Calculated properties

Q: What does r²SCAN+D4 give for Hg9O8F2 (P-1) (no spin)?
A: The enthalpy of formation is -0.60 eV/atom.

Q: What does r²SCAN give for Fe3CoGe4 (R3)?
A: The net spin moment is 0.00 μB per atom.

Task: estimate the r²SCAN result for PrNi5 (P6/mmm) (remark: 4f moments left out).
Answer: largest atom-resolved magnetic moment 0.50 μ_B, magnetization 0.26 T, magnitude of the spin polarisation P at the Fermi energy 52 % and ferromagnetic stabilization energy relative to the lowest competing magnetic order 27 meV per magnetic atom

Task: estimate the r²SCAN+U+rVV10 result for KCo2O3 (P21).
Answer: enthalpy of formation -1.33 eV/atom

Task: estimate the r²SCAN result for Ta2Nb4OsAu2 (I4/mmm).
Answer: enthalpy of formation -0.04 eV/atom

Task: estimate the r²SCAN result for emplectite (BiCuS2).
Answer: net spin moment 0.00 μB per atom

Task: estimate the r²SCAN result for MnRhSn4 (I422).
Answer: enthalpy of formation -0.16 eV/atom

Task: estimate the the RPA on the volume (on PBEsol's orbitals) result for Fr4TlIBr4 (R3m).
Answer: V_RPA 40.67 Å³ per atom

Q: What does r²SCAN give for Cr2Be3Si (Cmcm)?
A: The enthalpy of formation is -0.21 eV/atom.

Q: What does r²SCAN+rVV10 give for mercury(II) bromide iodide (P21)?
A: The density is 5.93 g/cm3 and the cohesion energy is 1.61 eV/atom.

Q: What does GGA-PBE give for ScOsSi (P-62m)?
A: The net spin moment is 0.00 μB per atom.

Task: estimate the r²SCAN result for Y2NiZnSi2 (Pmm2).
Answer: bulk elastic modulus 101 GPa